DFT results

| compound | space group | method | remark | result |
|---|---|---|---|---|
| Hf2CAs | P63/mmc, no. 194 | r²SCAN | - | DOS within ~0.2 eV of EF 0.425 states/eV per atom; G_Hill 119.6 GPa; Hill-averaged Young's modulus 293.9 GPa; elastic tensor component C11 298.6 GPa; elastic tensor component C12 94.17 GPa; elastic tensor component C13 126.5 GPa |
| TiTa15 | Pm-3m | PBEsol | - | polycrystalline Poisson's ratio ν (Hill average) 0.362; aggregate compressional wave velocity VP 4.155 km/s; speed of sound (shear waves, polycrystal) 1.931 km/s; Debye temperature ΘD from the average sound velocity 248.9 K |
| Cd3HgS2Se2 | R3m | PET-OMat-S (machine-learned potential) | - | elastic tensor component C44 13.40 GPa; polycrystalline Poisson's ratio ν (Hill average) 0.350; aggregate compressional wave velocity VP 3.499 km/s; speed of sound (shear waves, polycrystal) 1.679 km/s; Debye temperature ΘD from the average sound velocity 184.7 K |
| KMg4Sb3 | R-3m, no. 166 | HSE06 | - | unit-cell parameter a 4.725 angstrom; lattice parameter c 37.91 angstrom; ρ 3.409 g cm⁻³; mean distance to the closest neighbouring atom 2.899 angstrom |
| AgAlSnS4 | C2 | r²SCAN | - | volume 24 Å^3/atom |
| RhCo2Ru2Al5 | P4/mmm, no. 123 | HSE06 | - | G_Hill 135.4 GPa; Hill-averaged Young's modulus 334.6 GPa; elastic tensor component C11 387.8 GPa; elastic tensor component C12 107.1 GPa; elastic tensor component C13 128.3 GPa; elastic tensor component C33 393.8 GPa |
| SrCaCu2As2 | P-3m1, no. 164 | HSE06 | doubtful: it includes the strain energy of another functional's geometry | ΔEf -1.0 eV/atom |
| Sr2PdLi | P4/mmm, no. 123 | PBEsol | - | ΔEf -0.2 eV/atom |